Computed values

Q: What does GGA-PBE give for a film, in (110) orientation, of SiTi (about 7 Å thick, with N for the outermost Si)?
A: The density of states within about 0.2 eV of the Fermi level is 0.908 states/eV per atom.

Q: What does LDA give for Al3CuIr [#156]?
A: The density of states within about 0.2 eV of the Fermi level is 0.202 states/eV per atom.

Q: What does WC give for the (10-10) surface of ZrN [P63/mmc] (5.5 Å film) (remark: doubtful)?
A: The density of states within about 0.2 eV of the Fermi level is 0.420 states/eV per atom.

Task: estimate the AM05 result for the (100) face of GeNi2Si [#31] (10.2 Å film).
Answer: density of states within about 0.2 eV of the Fermi level 0.393 states/eV per atom

Task: estimate the GGA-PBE result for the (100) face of Al2NiPt [#31] (8.3 Å film).
Answer: density of states within about 0.2 eV of the Fermi level 0.450 states/eV per atom

Task: estimate the GGA-PBEsol result for AgAl2Cu [#99].
Answer: density of states within about 0.2 eV of the Fermi level 0.365 states/eV per atom and mean Fermi velocity 8.565 10⁵ m/s

Q: What does GGA-PBE give for the (010) face of MnNb [#65] (4.5 Å film)?
A: The density of states within about 0.2 eV of the Fermi level is 1.120 states/eV per atom, the spin polarisation near the Fermi level is -34.07 % and the largest spin moment on one atom is 1.228 μB.

Q: What does GGA-PBE give for the (100) face of NiPtSi2 [#31] (5.3 Å film)?
A: The density of states within about 0.2 eV of the Fermi level is 0.462 states/eV per atom.

Q: What does revPBE give for the (0001) face of CNb [#194] (6.7 Å film)?
A: The density of states within about 0.2 eV of the Fermi level is 0.319 states/eV per atom.

Q: What does GGA-PBE give for HfN2Ti [#129]?
A: The density of states within about 0.2 eV of the Fermi level is 0.396 states/eV per atom, the shear modulus (Hill average) is 162.9 GPa, the Young's modulus (Hill average) is 403.6 GPa, the elastic constant C11 is 481.0 GPa, the elastic constant C12 is 210.1 GPa and the elastic constant C13 is 105.9 GPa.

Task: estimate the GGA-PBE result for a film, in (100) orientation, of AsMn2 (about 7 Å thick, with Fe for the outermost Mn).
Answer: density of states within about 0.2 eV of the Fermi level 0.812 states/eV per atom, spin polarisation near the Fermi level -13.85 % and largest spin moment on one atom 3.200 μB

Q: What does PW91 give for the (10-11) surface of AgAl [R-3m] (5.1 Å film) (remark: doubtful: the k-mesh, or the interpolation on it, may be too coarse)?
A: The density of states within about 0.2 eV of the Fermi level is 0.359 states/eV per atom.

Q: What does GGA-PBE give for the (100) face of AlGa [#39] (4.6 Å film)?
A: The density of states within about 0.2 eV of the Fermi level is 0.493 states/eV per atom.

Task: estimate the GGA-PBEsol result for the (11-20) face of N2TiZr [#166] (6.2 Å film) (remark: doubtful).
Answer: density of states within about 0.2 eV of the Fermi level 0.513 states/eV per atom

Q: What does WC give for the (100) surface of NbNi3 [Pmmn] (8.4 Å film)?
A: The density of states within about 0.2 eV of the Fermi level is 0.750 states/eV per atom.

Q: What does LDA give for AgPAsI [Pmm2]?
A: The density of states within about 0.2 eV of the Fermi level is 0.371 states/eV per atom and the mean Fermi velocity is 6.981 10⁵ m/s.